Simulation summary

CaZr(SO4)3 (R3c, rhombohedral)
functional: HSE
calculated Eg: 5.91 eV

Pt8Cu2In (C2/m)
functional: r²SCAN
calculated band gap with SOC: 0.00 eV

KNH2SO3 (Pbcm)
functional: r²SCAN
average Bader charge of K: 0.90 e
average Bader charge of N: -1.38 e
average Bader charge of H: 0.45 e
average Bader charge of S: 3.88 e
average Bader charge of O: -1.43 e

La8Bi4AsTe3 (R-3m, rhombohedral)
functional: r2SCAN+rVV10
rigidity modulus: 32.1 GPa
E: 81.4 GPa
ν: 0.27
crystallographic density Dx: 7.24 g/cm3
inverse volume compressibility: 58.1 GPa
universal anisotropy index A^U: 2.0

SrZn2Al2 (P4/mmm, tetragonal)
functional: r²SCAN
ΔEf: -0.29 eV atom⁻¹

BaCoNpO5 (C2/c, monoclinic)
functional: HSE
largest magnitude of the magnetisation integrated over one Co-centred atomic sphere: 2.49 μ_B
largest magnitude of the magnetisation integrated over one Np-centred atomic sphere: 1.09 μ_B

MnRh5Pt6 (Immm, orthorhombic)
functional: r²SCAN
Fermi-level DOS including spin-orbit effects: 1.22 per eV per atom
cohesive energy per atom with spin-orbit coupling (SOC): 5.19 eV atom⁻¹

Ca2Mg3Si4 (C2/m, monoclinic)
functional: r²SCAN
volume-specific absorption cross-section σ_abs/V of a small sphere in H₂O (400–700 nm): 11 μm²/μm³
volume-specific absorption cross-section σ_abs/V of a small sphere in H₂O (700–1350 nm): 6.2 μm²/μm³

RhSBr (F-43m, cubic)
functional: r²SCAN
Rh-site Vzz: -3.71 ×10²¹ V/m²
quadrupole asymmetry parameter for rhodium: 0.00
S-site Vzz: -5.60 ×10²¹ V/m²
quadrupole asymmetry parameter for sulfur: 0.00
magnitude of the S quadrupole coupling constant: 9.40 MHz
maximum sulfur nuclear quadrupole resonance (NQR) frequency: 4.70 MHz

YTaGe (P4/nmm, tetragonal)
functional: r²SCAN
net spin moment: 0.22 μ_B/atom

Pt12Cu3Ga (P4/mmm)
functional: r²SCAN
shortest Pt–Cu bond length: 2.73 Å
nearest-neighbour spacing d(Pt–Pt): 2.73 Å
shortest Pt–Ga bond length: 2.74 Å

Ag2SnGeS4 (Pmn21, orthorhombic)
functional: r²SCAN
Ag 4d orbital occupancy per atom: 9.8
centroid of the occupied Ag 4d PDOS (E_VBM = 0): -3.06 eV
Sn 5s orbital occupancy per atom: 1.8
centroid of the occupied Sn 5s PDOS (E_VBM = 0): -5.44 eV
Sn 5p orbital occupancy per atom: 1.7
Ge 4s orbital occupancy per atom: 1.2